Simulation summary

When a surface Si atom (bonded to 3 Si, and to Zr of the adsorbate; 0.2 Å below the adsorbate-free surface's top heavy atom; one of 2 alike) beside reacted ZrCl4 (split into Cl2Zr (on Si) and 2 × Cl (on Si)) on bare Si(100), with buckled dimers (p(2×2)) (coverage 0.85 per nm²) is calculated with HSE06 ΔSCF on r²SCAN+rVV10 geometries (remark: its lab check passed, but had no case like this; other products may be lower), the Si 2p3/2 BE (vs. E_vac of the adsorbate-free surface, one-point calibration to experiment) is 104.00 eV and the Si 2p3/2 relative binding energy (substrate line set to zero) is -0.29 eV.